crystal  symmetry  system  method  remark  result
RuCoNi₂Si₈  Cmmm, No. 65  -  r2SCAN  -  electronic DOS in a window of about ±0.4 eV centered on the Fermi energy 0.249 states/eV per atom
delta-molybdenum mononitride  P6₃mc, No. 186  S_N (site 2 of 2), 1-in-16 replacement  r2SCAN  -  electronic DOS in a window of about ±0.4 eV centered on the Fermi energy 0.376 states/eV per atom
TiVW₂O₁₀  Pmm2, No. 25  -  r2SCAN  doubtful  electronic DOS in a window of about ±0.4 eV centered on the Fermi energy 0.155 states/eV per atom; electron spin polarization in an energy window around EF 64.99 %
Ta₃Ge₂Si₄  C222, No. 21  -  WC  -  electronic DOS in a window of about ±0.4 eV centered on the Fermi energy 0.306 states/eV per atom
SnGe3  P63mc  neutral Sn interstitial, 32-atom cell  TPSS  -  electronic DOS in a window of about ±0.4 eV centered on the Fermi energy 0.221 states/eV per atom
AgAl₆  C2/m, No. 12  -  PBEsol  -  electronic DOS in a window of about ±0.4 eV centered on the Fermi energy 0.381 states/eV per atom
Ni4Co3Pt  P4/mmm  -  PBE  -  electronic DOS in a window of about ±0.4 eV centered on the Fermi energy 1.274 states/eV per atom; electron spin polarization in an energy window around EF -65.41 %; highest spin magnetic moment among all atomic sites 1.802 μ_B
B1 scandium nitride  -  -  LDA  -  electronic DOS in a window of about ±0.4 eV centered on the Fermi energy 0.045 states/eV per atom; polycrystalline shear modulus in the Voigt-Reuss-Hill approximation 176.6 GPa; E_VRH 420.4 GPa; elastic stiffness c11 465.0 GPa; elastic stiffness c12 106.9 GPa; elastic stiffness c44 174.9 GPa
Ag₃Zn₃CdSn  Pmm2, No. 25  Sb_Sn, 1-in-4 replacement  r2SCAN  -  electronic DOS in a window of about ±0.4 eV centered on the Fermi energy 0.287 states/eV per atom
HfCoSi  F-43m, No. 216  Zr_Hf, 1-in-8 replacement  PBEsol  doubtful  electronic DOS in a window of about ±0.4 eV centered on the Fermi energy 1.075 states/eV per atom; electron spin polarization in an energy window around EF -22.67 %
MoNbS₂Se₂  P-6m2, No. 187  neutral V_Se, supercell of 24 atoms  GFN1-xTB (tight binding)  -  electronic DOS in a window of about ±0.4 eV centered on the Fermi energy 0.468 states/eV per atom
antifluorite diiridium phosphide  -  As_P, 1-in-8 replacement  PBE  -  electronic DOS in a window of about ±0.4 eV centered on the Fermi energy 0.356 states/eV per atom
orthorhombic SRO  -  -  r2SCAN  -  electronic DOS in a window of about ±0.4 eV centered on the Fermi energy 0.290 states/eV per atom; electron spin polarization in an energy window around EF -89.26 %
TaTiHf₄Nb₂Si₈  Cmmm, No. 65  -  PBE  -  electronic DOS in a window of about ±0.4 eV centered on the Fermi energy 0.508 states/eV per atom; frequency of the highest optical mode at Γ in the computed cell 360.7 1/cm
Si₁₃C₃  Pm, No. 6  neutral Siᵢ, supercell of 32 atoms  GFN1-xTB (tight binding)  -  electronic DOS in a window of about ±0.4 eV centered on the Fermi energy 0.205 states/eV per atom
Y₂PCl₃  P4/mmm, No. 123  Si_P, 1-in-4 replacement  PBE  -  electronic DOS in a window of about ±0.4 eV centered on the Fermi energy 0.201 states/eV per atom
WReO₆  P4/mmm, No. 123  Ta_W, 1-in-4 replacement  PBE  doubtful  electronic DOS in a window of about ±0.4 eV centered on the Fermi energy 0.153 states/eV per atom
Hf3NbS8  P2/m  neutral Nb-on-Hf antisite (site 1 of 3), 24-atom cell  PBE+D3(BJ)  -  electronic DOS in a window of about ±0.4 eV centered on the Fermi energy 0.356 states/eV per atom
Hf4CN3  Cmmm  B substituting for N (site 1 of 2), 16.7% B  PBEsol  -  electronic DOS in a window of about ±0.4 eV centered on the Fermi energy 0.228 states/eV per atom
NbMo₃Se₈  Imm2, No. 44  -  optB88-vdW  doubtful: the average over energy may be far from the value at the Fermi level itself, and can even change the other way  electronic DOS in a window of about ±0.4 eV centered on the Fermi energy 0.282 states/eV per atom
TaNbC  P3m1, No. 156  neutral Ta_Nb, supercell of 27 atoms  r2SCAN  -  electronic DOS in a window of about ±0.4 eV centered on the Fermi energy 0.282 states/eV per atom
ZrCo₂  Fd-3m, No. 227  -  MS2  -  electronic DOS in a window of about ±0.4 eV centered on the Fermi energy 1.188 states/eV per atom
NbW₃Se₈  Pmm2, No. 25  -  LAK  -  electronic DOS in a window of about ±0.4 eV centered on the Fermi energy 0.249 states/eV per atom
Mo₅B₂Si  Fmmm, No. 69  Ga_Si, 1-in-4 replacement  r2SCAN  -  electronic DOS in a window of about ±0.4 eV centered on the Fermi energy 0.575 states/eV per atom